Calculated properties

compound	system	theory	remark	result
dimerized Si(100) slab (2×1 reconstruction, one terminal H per dimer atom)	band of the rock of CH3 bonded to Al (the 2nd highest in wavenumber of 3 such; 2 modes per cell) at the reacting site after the step Si-H* + AlMe3 → Si-AlMe2* + CH4, 1.2 nm² cell	PBEsol	not checked against measurements; the product may have lower forms	infrared intensity per cell for polarization perpendicular to the surface 0.4 km/mol
α-cristobalite SiO2(101) surface with 4.9 single silanol groups per nm²	band of the bend of CH bonded to two C and Hf (mixed with the bend of OH bonded to Si; the 5th highest in wavenumber of 6 such; 3 modes per cell) at the reacting site after the step O-Hf(C5H5)(NMe2)2* → O-HfH(C5H5)(NMe2)* + MeN=CH2 (earlier: HfCp(NMe2)3 binds at O-H and loses NMe2 as HNMe2), 1.6 nm² cell	PBEsol	not checked against measurements; the product may have lower forms; rough, from few k-points	IR intensity per cell summed over both in-plane directions 210 km/mol